RbHo(SeO4)2 (space group P-3)
functional: r²SCAN
mean Bader atomic volume of rubidium: 27.7 Å^3
mean Bader atomic volume of holmium: 13.2 Å^3
mean Bader atomic volume of selenium: 8.5 Å^3
mean Bader atomic volume of oxygen: 18.3 Å^3

niobium iron germanide (Nb2Fe3Ge) (space group R-3m)
functional: r²SCAN
mean Bader atomic volume of niobium: 15.0 Å^3
mean Bader atomic volume of iron: 12.6 Å^3
mean Bader atomic volume of germanium: 15.6 Å^3

La3YSn12 (space group P4/mmm)
functional: r²SCAN
mean Bader atomic volume of lanthanum: 22.9 Å^3
mean Bader atomic volume of yttrium: 17.3 Å^3
mean Bader atomic volume of tin: 29.1 Å^3

Ta2VC2 (space group C2/m)
functional: r²SCAN
mean Bader atomic volume of tantalum: 13.3 Å^3
mean Bader atomic volume of vanadium: 11.2 Å^3
mean Bader atomic volume of carbon: 11.2 Å^3

rubidium gold indium bromide (Rb2AuInBr6) (space group P1)
functional: r2SCAN+rVV10
mean Bader atomic volume of rubidium: 29.4 Å^3
mean Bader atomic volume of gold: 29.3 Å^3
mean Bader atomic volume of indium: 15.6 Å^3
mean Bader atomic volume of bromine: 37.7 Å^3

MoO(AsF6)F3 (space group P21/c)
functional: r2SCAN+rVV10
mean Bader atomic volume of molybdenum: 8.9 Å^3
mean Bader atomic volume of arsenic: 5.1 Å^3
mean Bader atomic volume of oxygen: 17.0 Å^3
mean Bader atomic volume of fluorine: 14.2 Å^3

intermetallic Rh2Pt6Sn (space group P4_2/mnm)
functional: r²SCAN
mean Bader atomic volume of rhodium: 14.1 Å^3
mean Bader atomic volume of platinum: 16.1 Å^3
mean Bader atomic volume of tin: 12.9 Å^3

calcium gold germanide (Ca2Au2Ge) (space group C2/c)
functional: r²SCAN
mean Bader atomic volume of calcium: 14.0 Å^3
mean Bader atomic volume of gold: 28.4 Å^3
mean Bader atomic volume of germanium: 27.0 Å^3